Calculated properties

W2RuPt2Si4 [P3m1]; OFR2; density of states within about 0.2 eV of the Fermi energy: 0.406 states/eV per atom
BaRu2SiP [I4mm], -1% uniaxial strain along [001]; OFR2; density of states within about 0.2 eV of the Fermi energy: 0.413 states/eV per atom; elastic strain energy: 0.353 meV per atom; applied uniaxial stress (σ > 0 for tension): -0.588 GPa